Calculated properties

Task: estimate the DFT-r2SCAN result for Ti3TcRh2 (P4/mmm).
Answer: phonon-limited resistivity at 300 K along the best direction in r2SCAN, with any correction for spin-orbit coupling 21.80 μΩ cm

Q: What does DFT-r2SCAN give for LiCaSb (Pnma)?
A: The density is 3.80 g/cm³, the energy above competing phases is -85 meV/atom and the cohesive energy is 3.18 eV/atom.

Task: estimate the r2SCAN+U result for AgCrO4 (P-1).
Answer: free path beyond which half of the heat is carried at 300 K by the Boltzmann equation in r2SCAN+U 12.7 nm and share of the heat-carrying phonons' scattering that is by four-phonon collisions at 300 K by the Boltzmann equation in r2SCAN+U 21.1 %

Task: estimate the DFT-r2SCAN result for the BaAu3Cd2 (130) surface (Cmcm).
Answer: surface energy 0.7 J/m²

Task: estimate the DFT-r2SCAN result for Y6UO12 (R-3).
Answer: formation energy -3.8 eV per atom

Q: What does DFT-r2SCAN give for Ti4AgIn (Cmmm)?
A: The resistivity at 300 K of a square wire 8 nm wide in r2SCAN, with any correction for spin-orbit coupling is 57.7 μΩ cm, the Drude lifetime of the electrons at 300 K in r2SCAN, with any correction for spin-orbit coupling is 12.9 fs, the phonon-limited resistivity at 77 K by Ziman's formula in r2SCAN, with any correction for spin-orbit coupling is 4.40 μΩ cm, the plasma energy in r2SCAN, with any correction for spin-orbit coupling is 3.29 eV, the rise of the phonon-limited resistivity with temperature at 300 K in r2SCAN, with any correction for spin-orbit coupling is 0.377 % per K and the ratio of the highest to the lowest resistivity by direction in r2SCAN, with any correction for spin-orbit coupling is 1.04.

Task: estimate the DFT-r2SCAN result for the Ag2MgSiTe4 (102) surface (I-42m).
Answer: surface energy 0.3 J/m²

Q: What does r2SCAN+rVV10 give for ordered Cd0.2Zn0.8Se (I-4)?
A: The shear modulus is 26 GPa and the Young's modulus is 68 GPa.

Q: What does DFT-r2SCAN give for the BiGaTeO6 (11-22) surface (P312)?
A: The surface energy is 0.9 J/m².

Q: What does DFT-HSE06 give for SrCu2O2 (I4_1/amd)?
A: The volume is 15 Å³ per atom.

Task: estimate the DFT-HSE06 result for Cd5OS4 (I-4m2).
Answer: computed band gap 1.7 eV

Q: What does DFT-HSE06 give for chalcopyrite MgSiAs2?
A: The lattice thermal conductivity in its best direction at 300 K by the Boltzmann equation in HSE06 is 19.93 W/(m K).